First-principles data

ωB97M-V/C-PCM//B3LYP-D4 run on the aqueous oxidation of the Ge-H bond of GeH(GeH3)(OH)-H (a cluster model of germanium) by H2O2, 3 further explicit waters, etchant at 1 mol/L, one-step oxidation (remark: this method missed its lab check; B3LYP-D4 and ωB97M-V disagree, so the saddle may be misplaced; probably too high, as this functional overestimates saddles with a long O-O bond; ωB97M-V's barriers for Ge and SiGe are far above those from measured etch rates) finished: Gibbs energy barrier at 25 °C (largest rise from the reactants or any minimum reached first) = 164.4 kJ/mol, log10 of the Eyring rate per bond in s⁻¹ (25 °C, 1 mol/L of etchant) = -16.0